DFT (PBEsol) predicts that As substituting for Se (next to 1 Cr, 3 Na and 2 Sc) in Na2ScCrSe4 (P2/m) (1 in 16) has a calculated highest occupied to lowest unoccupied eigenvalue gap of 0.000 eV.

r2SCAN meta-GGA predicts that a (100) film of Au2Cu8Ge (about 13 Å thick (on the ordered crystal's own axes), with Ag for the outermost Au) has a density of electronic states g(E) within roughly 0.2 eV on either side of the Fermi level of 0.335 states/eV per atom.

PBE0 gives a Pt atom occupying an Al lattice site (Pt<sub>Al</sub>) (site 4 of 4) in kyanite (Al<sub>2</sub>SiO<sub>5</sub>) (P-1) (1 in 8) a calculated largest spacing between adjacent energy levels near the Fermi level of 3.251 eV, a calculated highest occupied to lowest unoccupied eigenvalue gap of 3.251 eV, a net spin magnetic moment per cell of 1 μB and a largest on-site spin moment of 0.593 μB. Measurements on undoped Al2SiO5 (kyanite, P-1) find a band gap of 9.4 eV (300 K, normal-incidence specular reflectance).

r2SCAN meta-GGA predicts that a (010)-oriented surface of monoclinic ordered CdS<sub>0.25</sub>Se<sub>0.75</sub> (C2/m) (7.9 Å film) has a calculated smallest direct gap of 0.508 eV.

r2SCAN meta-GGA gives rhombohedral IrAlF<sub>6</sub> (R-3) an a-axis length of 4.876 Å and a unit cell dimension c of 13.16 Å.

DFT-LDA gives a (100)-oriented surface of monoclinic ordered GeS<sub>0.5</sub>Te<sub>0.5</sub> (P2<sub>1</sub>/m) (17.3 Å film) an E<sub>vac</sub> − E<sub>CBM</sub> of 3.85 eV.

r2SCAN meta-GGA gives a (001)-oriented surface of orthorhombic MnNiGe (Pnma) (7.0 Å film) a calculated band gap E<sub>g</sub> of 0.00 eV.

r2SCAN meta-GGA gives the neutral La vacancy (V<sub>La</sub>) in tetragonal La<sub>2</sub>ScPd<sub>4</sub>Si<sub>3</sub> (P-4m2) (30-atom cell, from the pure elements) an E<sub>f</sub> of 3.85 eV.

PET-MAD-S 1.6 (machine-learned potential) predicts that monoclinic Mg<sub>2</sub>TaN<sub>3</sub> (C2/m) has a lowest ω<sub>opt</sub>(Γ) (< 0 if imaginary) of 37.47 1/cm.

DFT (PBEsol) predicts that an As atom occupying a Si lattice site (As<sub>Si</sub>) (site 2 of 2) in orthorhombic Ca<sub>2</sub>AgSi<sub>3</sub> (Fmmm) (1 in 12) has a substitution energy E<sub>sub</sub> of -0.18 eV.

HSE06+D3(BJ) gives an isolated sheet of monoclinic ScIBr (P2<sub>1</sub>/m) (2 layers) (remark: doubtful: the cells may differ in a second way, such as a distortion that only some of them made, so their differences needn't come from the stated change) a density of electronic states g(E) within roughly 0.2 eV on either side of the Fermi level of 0.530 states/eV per atom.

HSE06 hybrid DFT gives Te substituting for S in BaMgS2O8 (R-3) (1 in 8) a calculated largest spacing between adjacent energy levels near the Fermi level of 5.322 eV and a calculated highest occupied to lowest unoccupied eigenvalue gap of 5.322 eV.